Simulation summary

Formula, Space group, Functional, DMFT plasma energy from the partial conductivity sum rule with a cutoff of 0.5 eV [eV]
TaHf₃Sc₈N₁₂, "P6₃/mmc, no. 194", "r2SCAN+DMFT at 600 K with no U on the anions, paramagnetic, from the conductivity under 0.5 eV", 4.31